Calculated properties

| Crystal | Space group | Theory | a-axis length [Å] | Length of lattice vector c [Å] |
|---|---|---|---|---|
| TaNbSi₃C₅ | P3m1 | r²SCAN | 3.186 | 13.57 |